Computed values

Crystal; Symmetry; Theory; Result
Ba12Sr3Ca; P4/mmm; r2SCAN; "C11 14.8 GPa; C12 5.4 GPa; C13 9.1 GPa; C33 10.9 GPa; C44 9.5 GPa; C66 3.0 GPa"
lacroixite (NaAl(PO4)F); -; r2SCAN; "C44 47.8 GPa; C55 97.9 GPa; C66 85.8 GPa; C15 31.8 GPa; C25 6.4 GPa; C35 0.1 GPa"
tetragonal La5Cu4Zn; P4/mmm, No. 123; r2SCAN; "C11 83.0 GPa; C12 40.6 GPa; C13 42.0 GPa; C33 81.3 GPa; C44 23.2 GPa; C66 25.0 GPa"
ZnBeSe2; R3m; r2SCAN; "C11 126 GPa; C12 43.5 GPa; C13 37.8 GPa; C33 149 GPa; C44 35.1 GPa; C14 -11.2 GPa"